Calculated properties

| Compound | Space group | Case | Method | Remark | Result |
|---|---|---|---|---|---|
| single Ta adatom at an A step (with a square microfacet) of Ti(0001) | - | - | DFT-PBEsol | the same calculation in r2SCAN+rVV10 missed its lab check on barriers; the adatom is metastable, as it's lower once it enters or rearranges the surface; it may sink or react before it hops; a lower route may have been missed; the program warned about an electronic state | Ea for step descent by hopping (initial state at the upper step edge) 1.869 eV |
| amorphous In-Zn mixed oxide with a molar In-to-Zn ratio of 5:1 | - | O atom (bonded to 2 In and 1 Zn; 3.99 Å from the defect) at an O vacancy (charge 0; the missing O was bonded to 3 In; nearest metals In at 1.6 Å, In at 1.7 Å, In at 2.0 Å and In at 3.8 Å) | DFT (r2SCAN) | not checked against measurements; a learned potential made the glass; with the core hole its sign may differ | initial-state oxygen 1s core-electron binding energy minus its mean value in the film without defects -0.16 eV; O 1s BE shift (initial state only, same atom, defective minus pristine) 0.13 eV |
| two-step thermal ALD of TaN (TaBr5 pulse, then (CH3)2NNH2 pulse) on N-terminated ε-TaN(10-11) | - | doses: 10 Pa for 2 s then 100 Pa for 10 s, with 5 s purges | a mean-field microkinetic model on r2SCAN+rVV10//rev-vdW-DF2 (worse than guessing on published processes) | this model missed its lab check; the model lacks some of a nitride's states, so a lack of growth may be false; no growth of TaN, with solid Ta3Br7 favoured; that may be false, as this functional puts deposition too far uphill | net N GPC at 100 °C 0.00 atoms/nm²; net Ta GPC at 100 °C 0.00 atoms/nm² |
| a-In–Ga–Zn–O with cation ratio In:Ga:Zn = 2:1:3 | - | Zn atom (bonded to 4 O; 3.88 Å from the defect) at interstitial H (charge -1; as H on metal; nearest metals Zn at 1.7 Å, Zn at 1.7 Å, Zn at 2.5 Å, Zn at 2.7 Å and In at 3.0 Å) | LAK on r2SCAN geometries | such values missed their lab check; a learned potential made the glass; usually not the lowest form at this charge; includes a lasting rearrangement of the glass | C_Q (e²qQ/h) of ⁶⁷Zn 20.5 MHz |
| organosilicate glass (SiCOH) with CH3/Si = 1 (Si22C22O33H66 model) | - | reaction Si-CH3 + H2S → Si-SH + CH4 of one molecule with one Si-CH3 bond, at one 1.84 Å bond picked as typical, with the attacked Si bonded to O at 1.62, O at 1.63, O at 1.63 and C at 1.84 Å, and the leaving C to 3 H and 1 Si at angles of 111°, 111° and 111° to the bond, at the transition state | r2SCAN+rVV10 | the glass is a bond-switching model | imaginary frequency (rest of the glass fixed) 588 cm⁻¹; internuclear distance r between the attacked silicon and the leaving carbon 2.17 Å; Si–S_mol distance at the attacked Si 2.61 Å; separation of the migrating hydrogen from the molecule-derived sulfur 1.84 Å; interatomic distance between the departing C and the migrating H 1.26 Å |
| Co substituting for Si at the Σ9 (221)[1-10] symmetric tilt grain boundary in fluorite CoSi2 | - | 0.79 solute atoms per nm² | DFT-PBEsol | a lower, rearranged form isn't counted; the functionals differ on the solute's moment | μ(Co solute) 0.00 μB |
| gas-phase dissociative electron attachment e⁻ + Mo(PMe3)2 → Mo(PMe3)⁻ (as loosely held pieces) + PMe3 | - | - | B2GP-PLYP-D3(BJ)//ωB97X-D3(BJ) | not checked against measurements | Eth (thermochemical, 0 K) 0.99 eV |
| the reaction Al(CH3)2ClI* → Al(CH3)ClI* + CH3* on Al-terminated D023-ZrAl3(110) | - | - | harmonic transition-state theory on optB88-vdW//rev-vdW-DF2 | the same calculation in rev-vdW-DF2 missed its lab check on barriers | log10 of the forward rate constant in s⁻¹ at 200 °C 2.1; log10 of the forward rate constant in s⁻¹ at 300 °C 4.0; log10 of the forward rate constant in s⁻¹ at 400 °C 5.3; log10 of the reverse reaction rate per site in s⁻¹ at unit coverages and 300 °C 0.7 |
| Mg diffusion within the Σ5 symmetric tilt grain boundary with (210) boundary plane and [001] tilt axis in fcc Al | - | - | DFT (r2SCAN) | this method missed its lab check | energy of substitutional Mg relative to the lowest-energy Mg configuration there 0.00 eV; energy of the Mg–vacancy complex on Al sites above the most stable Mg configuration there 0.24 eV; ΔE of the Mg interstitial or interstitialcy vs. the most stable Mg configuration there 0.25 eV |
| amorphous In-Ga mixed oxide with a molar In-to-Ga ratio of 1:5 | - | Ga atom (bonded to 5 O; 2.40 Å from the defect) at an O vacancy holding two H (charge +2; as one H on metal and a hydroxyl; the missing O was bonded to 3 Ga; nearest metals Ga at 1.9 Å, Ga at 1.9 Å, Ga at 3.1 Å, Ga at 3.8 Å and Ga at 3.9 Å) | LAK on r2SCAN geometries | such values missed their lab check; a learned potential made the glass | ⁷¹Ga quadrupole coupling C_Q (eQV_zz/h) -20.2 MHz |
| monoclinic HfO2 | P21/c | Al on Hf's site next to Al on Hf's site, net spin 1 μB at charge -1 and 0 μB at charge -2, in a metastable form at charge -1 | HISS | one charge is never the lowest (negative U); such values missed their lab check | vertical PL energy, conduction band electron captured by the defect at q = -1 3.52 eV; optical ionization energy (vertical) for electron detrapping from charge -2 6.31 eV |
| bond-breaking step (CH3)2NNH2* → CH3N(CH2)NH2* + H* on fluorine-precovered molybdenum (110), 10.7 F nm⁻² | - | in-plane cell area 1.12 nm² | rev-vdW-DF2 | this method missed its lab check on clean surfaces' barriers; the layer has a lower arrangement that the search missed; the barrier may be too high, as the path starts above the reactants' lowest state; the layer rearranges into a higher form than its reference, and a lower one may exist | coverage-induced shift of the transition-state energy from its clean-surface value, both relative to the gas phase 0.02 eV |
| Cl substituting for Cu at the (112)[1-10] symmetric tilt grain boundary in θ-CuAl2 | - | one solute atom per 0.83 nm² | DFT (r2SCAN) | not checked against measurements; the fracture surfaces are metastable | free-surface segregation energy from its most stable form, off the lattice sites beside an empty Cu site, in bulk CuAl2 (negative if bound) (solute at its most stable site on either fracture surface) -4.65 eV |
| (111)-oriented germanium in which every top surface atom carries one H atom | - | etch step (*Ge)3GeH + I(g) → (*Ge)3Ge• + HI(g) (I• taking H), simulation cell of 1.25 nm² | HSE06-D3(BJ)//r2SCAN+rVV10 with a CCSD(T) cluster correction | not checked against measurements; its electronic state is in doubt; without the halogen atom's spin-orbit coupling | binding energy of the reactant to the surface (negative if bound) -0.42 eV |
| amorphous-phase TiSi2O6 | - | one H2O molecule, most favorable site in one cell, center to nearest glass atom 2.32 Å before insertion, shortest contact after insertion 1.58 Å for H–O, no thermal motion | r2SCAN+rVV10 | a learned potential made the glass | highest harmonic frequency from the guest-only partial Hessian 3500 cm⁻¹; 2nd highest guest harmonic frequency in the frozen-host approximation 3290 cm⁻¹; guest harm. vib. freq. (3rd highest, glass fixed) 1610 cm⁻¹; rigid-host harmonic frequency ω of guest mode 4 (in descending order of frequency) 770 cm⁻¹; rigid-host harmonic frequency ω of guest mode 5 (in descending order of frequency) 730 cm⁻¹; rigid-host harmonic frequency ω of guest mode 6 (in descending order of frequency) 600 cm⁻¹ |
| amorphous SiO2 surface with a coverage of 4.1 OH/nm² | - | etch step (*O)3SiF + HF(g) + iPrOH(g) → (*O)2SiF2 + *OH + CH3(CH(CH3)(OH))(g) (HF breaking the Si-O back bond, with iPrOH as the proton's relay), 1.45 nm² slab cell, reaction at the Si with starting bonds of 1.58 Å to F and 1.60, 1.61 and 1.63 Å to O, of which the 1.61 Å one is cleaved | HSE06-D3(BJ)//r2SCAN+rVV10 with a ωB97M-V cluster correction | r2SCAN+rVV10 missed its lab check on barriers; a higher saddle may lie on the way; one patch of a glass that a learned potential made; one site of one small amorphous model; the reference surface relaxed to a lower form; the surface is metastable, as it has a lower form | reaction barrier measured from the adsorbed initial state 1.07 eV |
| adsorbate-free RuAl(110) | - | ordered monolayer of the phosphonic acid C11H25O3P (R-PO(OH)2 → RPO3H* + ½ H2, R = undecyl) | BEEF-vdW on rev-vdW-DF2 geometries | this kind of calculation missed its lab check; r2SCAN+rVV10's magnetism here may be an artefact | molecular surface concentration (3.19 or 3.99, whichever has the lower energy per molecule) 3.19 molecules/nm² |
| CHC* + O* -> C2* + OH* on Ir (100) | - | - | harmonic transition-state theory on r2SCAN+rVV10//rev-vdW-DF2 | the same calculation in rev-vdW-DF2 missed its lab check on barriers | log10 of the forward reaction rate per site in s⁻¹ at unit coverages and 200 °C 1.2; log10 of the forward reaction rate per site in s⁻¹ at unit coverages and 300 °C 3.3; log10 of the forward reaction rate per site in s⁻¹ at unit coverages and 400 °C 4.8; log10 of the reverse reaction rate per site in s⁻¹ at unit coverages and 300 °C 9.4 |
| VAl3 | I4/mmm | D022 structure, in tension along [110], other stresses relaxed | DFT (r2SCAN) | - | shortest V–Al bond length at peak stress among bonds present in the unstrained crystal 2.63 Å; maximum V–Al bond length at peak stress (bonds as defined in the unstrained crystal) 3.11 Å; minimum Al–Al distance at maximum stress among atoms that are neighbors in the unstrained crystal 2.63 Å; maximum Al-Al distance at maximum stress among pairs that are neighbors at zero strain 3.11 Å |
| aqueous reaction with reactants HCl and Cd(OH)(SH)(H2O)2 and products H2S and CdCl(OH)(H2O)2 | - | 1 M undissociated species in pure water, implicit solvent only | LC-ωPBE-D3(BJ)/SMD//B3LYP-D4 | checked against only a few measurements | free energy of reaction ΔGr (T = 25 °C) -46.0 kJ/mol |
| intergranular diffusion of Mo along the Σ5 (001) twist grain boundary of fcc Rh | - | - | DFT (r2SCAN) | this method missed its lab check | energy of substitutional Mo relative to the lowest-energy Mo configuration there 0.00 eV; energy of the Mo–vacancy complex on Rh sites above the most stable Mo configuration there 1.28 eV; ΔE of the Mo interstitial or interstitialcy vs. the most stable Mo configuration there 1.78 eV |
| α-quartz germania | P3121 | hydrogen–fluorine complex (H_{i}–F_{O}), charge 0, atom: F with 1 Ge at 1.75 Å, part of the defect | HSE06 ΔSCF on r2SCAN geometries | such values missed their lab check, which had only other elements | F 1s core-level binding energy shift relative to substitutional F on the O site in charge state +1 -2.87 eV |
| sphalerite-type AlN with Mg and Zr occupying 25% and 25% of the cation sublattice, respectively | - | fully relaxed, single Al24Mg12Zr12N48 SQS | r2SCAN+rVV10 | not checked against measurements | E − Ewz 34.1 meV per formula unit |
| S-doped Σ13 (31-40)[0001] symmetric tilt grain boundary in hcp Ru | - | substitutional at the most compressed Ru site, one solute per 0.83 nm² | DFT (r2SCAN) | this method missed its lab check | solute segregation energy, referenced to a substitutional site in bulk Ru (negative values favour segregation) -1.94 eV |
| amorphous SiO2 between TiN(001) electrodes with 1.7 more O per nm² | - | O atom (bonded to 2 Si at 1.61 to 1.66 Å with an angle of 138°; 2.4 Å from the defect's centre; 3.7 Å into the amorphous SiO2 from the electrode's outer plane) at an O vacancy (1.9 Å into the amorphous SiO2 from the electrode's outer plane) in a stack | LAK ΔSCF on r2SCAN geometries | atoms' shifts narrowly missed their lab check; one small model of the interface; the oxide's binding energies are probably too high | O 1s BE (vs. EF, calibrated to one measured line) 531.87 eV |
| gallium nitride | - | lithium–iron complex (Li_{Ga}–Fe_{Ga}), charge -1, spin 3, about Cs symmetry, nucleus: Ga with 4 N at 1.94 to 1.95 Å, 3.21 Å from the atom with the most spin, mean of 2 alike | PBEsol on HSE06 geometries | a state with opposed spins is lower; not HSE06's ground state; not a gapped ground state in this method | ⁶⁹Ga nuclear quadrupole coupling eQV_zz/h -2.40 MHz; local spin population from Voronoi analysis 0.014 electrons |
| perovskite BaZrO3:Y,Ta (1 Y_Zr + 1 Ta_Zr per 8 f.u.) | - | most stable ordering identified (P4/m), optimized at zero stress | r2SCAN+rVV10 | not checked against measurements | ECN of Zr 6; largest deviation of Zr from its ideal lattice site 0.00 Å; average distance from Ta to its bonded neighbors 2.001 Å; shortest Ta–ligand distance 1.957 Å; ECN of Ta 5.9; largest deviation of Ta from its ideal lattice site 0.00 Å |
| beta-gallium(III) oxide | - | iron–fluorine complex (Fe_{Ga}–F_{O}), lowest formation energy configuration for each q | DD-r2SCAN | not checked against measurements | relaxation volume in charge state 0 5.5 Å3 |
| MoCl5 adsorbed on Si-terminated Mo3Si(110) precovered with 7.4 Cl per nm² | - | 1.35 nm² cell | r2SCAN+rVV10//rev-vdW-DF2 | the same calculation in rev-vdW-DF2 missed its lab check on clean surfaces; the layer rearranges into a higher form than its reference, and a lower one may exist | adsorption energy, with more negative values meaning stronger binding -1.23 eV |
| ordered Ga0.75Al0.25P | P-43m | tantalum interstitial, alloy with an ordered atomic arrangement | DFT (r2SCAN) | the spin is unsure; a lower state may be missing | local magnetic moment on the Ta atom in charge state +2, within its PAW sphere 1.40 μB; local magnetic moment on the Ta atom in charge state +1, within its PAW sphere 0.96 μB; local magnetic moment on the Ta atom in charge state 0, within its PAW sphere 0.50 μB |
| silicon | - | carbon–bismuth complex (C_{Si}–Bi_{Si}), charge 0, spin 1/2, about C3v symmetry, nucleus: Si with 4 Si at 2.35 to 2.36 Å, 3.45 Å from the atom with the most spin, mean of 3 alike | hybrid DFT (HSE06) | the isotropic part lacks core polarization | ²⁹Si isotropic hyperfine coupling constant -11.7 MHz; anisotropic ²⁹Si hyperfine constant b (A∥ = a + 2b) -0.84 MHz |
| zinc-blende InP | F-43m | Re on In's site, in its lowest form at each charge | hybrid DFT (HSE06) | - | trace of the relaxation volume tensor for q = +1, EF at the VBM -11.6 Å3; defect relaxation volume in charge state +1 at EF = E_CBM 2.6 Å3; formation energy shift per percent of tensile biaxial (001) strain, q = +1, at EF = EV 47 meV/%; dE_f/dε (uniaxial stress ∥ [110], tensile ε > 0, q = +1, EF = E_VBM) 23 meV/% |